DFT results

L21 MnCo2Al, under biaxial strain of -0.8% in the (110) plane
functional: r²SCAN
computed VBM–CBM gap: 0.00 eV

cubic SrTiO3 [Pm-3m], +2.4% biaxial strain in the (111) plane, other dimensions held
functional: mBEEF
strain-induced change in total energy: 16.62 meV/atom
average in-plane normal stress (+ tensile, − compressive): 9.445 GPa

cadmium manganite [Imma]
functional: HSE06
magnetization M: 0.29 μB/atom

Al3BAs4 [R3m]
functional: PBEsol
CBM effective mass: 0.10 m_e

ordered SnSe0.25S0.75Te [Cm], shear strain of +3.6% between the [010] and [100] directions
functional: mBEEF
mean density of states in a window of roughly ±0.4 eV centred on E_F: 0.167 states/eV per atom

LaCoPtSi2 [P4/nmm]
functional: SevenNet-l3i5 (machine-learned potential)
lowest q = 0 optical phonon frequency ν_opt (minus sign if imaginary): 62.72 cm⁻¹

Cu3AsTe4 [Pm]
functional: PBEsol
mean density of states in a window of roughly ±0.2 eV centred on E_F: 0.499 states/eV per atom

bismuth diselenide [P-1], under an applied pressure of 3 GPa
functional: GFN1-xTB (tight binding)
volume: 23.2 Å3/atom